Calculated properties

Calculations on In replacing Cd (site 1 of 3) in ZnCd3Mg2S6 (P3m1) (1 in 12) with r2SCAN+rVV10 (remark: doubtful: the moment doesn't fit the electron count, so bands are partly filled on this k-mesh) yield a total spin magnetic moment of the cell of 0.775 μB and a highest spin magnetic moment among all atomic sites of 0.163 μB.
Calculations on the (11-20) surface of SrCaNF (R3m) (5.4 Å film) with GGA-PBEsol yield a surface energy σ of 1.15 J m-2.
With r²SCAN, we obtain for a freestanding sheet of Mo2WSe4Te2 (Cm) (2 layers) (remark: doubtful) an electron affinity (EA) of 4.59 eV.
With GGA-PBEsol, we obtain for the (11-20) facet of MnLaSbO6 (P312) (5.1 Å film) a highest spin magnetic moment among all atomic sites of 2.250 μB.